First-principles data

cubic CoGe by GGA-PBE (remark: doubtful: it includes the strain energy of another functional's geometry) => formation energy per atom -0.11 eV/atom